DFT results

lithium lanthanum tungsten oxide (LiLa₂WO₆) in P2₁/c, no. 14 by r²SCAN+U → energy above hull 26 meV/atom, density 7.40 g/cm³
silver bismuth nickel telluride (AgBiNiTe₃) in Pnma, no. 62 by r²SCAN+rVV10 → nearest neighbours (Ni–Te) 2.50 Å, nearest neighbours (Ag–Te) 2.82 Å, nearest neighbours (Bi–Ni) 2.92 Å
SnTe₂Se₆ in C2/m, no. 12 by r²SCAN+rVV10 shifted to the HSE06 gap → refractive index at long wavelengths 4.20, electronic permittivity 17.6, refractive index at 589 nm 4.76, birefringence at long wavelengths 0.490, birefringence at 589 nm 0.951, onset of direct absorption at 1 per μm 1.02 eV
strontium vanadium nitride (Sr₃VN₃) in Cmcm, no. 63 by r2SCAN meta-GGA → mean Bader charge (Sr) 1.41 e, mean Bader charge (V) 1.10 e, mean Bader charge (N) -1.78 e
holmium vanadium oxide (Ho₅V₂O₁₂) in P1̄, no. 2 by r²SCAN+U → hole mass (along a) 3.1 m_e
ordered Ba₀.₅Ca₀.₅As in P6̄2m, no. 189 by r²SCAN+rVV10 → electron mass (in the ab plane) 4.3 m_e, electron mass (along c) 0.10 m_e
MoRh3Ga2 in P4/mmm by r2SCAN meta-GGA → bulk modulus 240 GPa
Y-Ni-Ga compound YNi₂Ga₅ in Immm, no. 71 by r2SCAN meta-GGA → mean Bader charge (Y) 1.73 e, mean Bader charge (Ni) -0.78 e, mean Bader charge (Ga) -0.03 e